Calculated properties

r²SCAN run on Ti2AlC (space group P63/mmc), Sc diffusion by exchange with a vacancy, on Al's site, paired with a vacancy of Al (remark: a structure wasn't relaxed in its final electronic state) finished: q_Bader(Sc) at the transition state = 0.79 e, μ(Sc) at the transition state = 0.35 μB, relaxation volume at the saddle point = 7.8 Å3, shortest Sc-Ti interatomic distance at the saddle point = 2.91 angstrom, shortest Sc-Al interatomic distance at the saddle point = 3.04 angstrom
r²SCAN run on Ta4N5 (space group I4/m), Sc migration by the interstitial mechanism finished: net atomic charge of Sc from Bader analysis, lowest-energy state = 1.71 e, Sc magnetic moment in the lowest-energy configuration = 0 μB, defect relaxation volume in the ground state = 7.4 Å3, closest Sc-N contact in the lowest-energy structure = 2.18 angstrom
r²SCAN run on Ni2Al3 (space group P-3m1), Sc diffusion by exchange with a vacancy, on Al's site, paired with a vacancy of Al finished: q_Bader(Sc) at the transition state = 1.51 e, μ(Sc) at the transition state = 0 μB, relaxation volume at the saddle point = 5.4 Å3, shortest Sc-Ni interatomic distance at the saddle point = 2.47 angstrom, shortest Sc-Al interatomic distance at the saddle point = 2.82 angstrom
r²SCAN+rVV10 run on h-BN monolayer, free-standing, with a 21.8° tilt grain boundary of 5- and 7-membered rings with like-atom N-N bonds, and one Sc atom, where it lands from above finished: Bader charge on the Sc atom = 0.55 e, atomic moment of scandium by Hirshfeld analysis = 2.12 μB, total spin moment M_tot = 3 μB, nearest-neighbour Sc–N distance = 2.52 angstrom, nearest-neighbour Sc–B distance = 2.54 angstrom